Crystal & Symmetry & System & Functional & Remark & Result \\
\hline
theta-Al$_{2}$O$_{3}$ & - & (V$_{Al}$ + V$_{O}$) complex, charge 0, spin 1/2, on the Al site with 4 O at a mean 1.77 Å and the O site with 3 Al at a mean 1.83 Å, about Cs symmetry, nucleus: Al with 4 O at 1.73 to 1.80 Å, 3.21 Å from the atom with the most spin & HSE06 & the sign means little, as η is near 1 & ²⁷Al C$_{Q}$ -5.29 MHz; electric field gradient asymmetry parameter 0.94 \\
wurtzite AlN & P6$_{3}$mc & (O$_{N}$ + H$_{i}$) complex, charge +1, spin 1/2, about Cs symmetry, nucleus: Al with 4 N at 1.88 to 1.90 Å, 4.01 Å from the atom with the most spin & DD-PBE0 on HSE06 geometries & this charge is never the stable one & ²⁷Al C$_{Q}$ 1.93 MHz; Voronoi atomic spin population ρ 0.009 electrons \\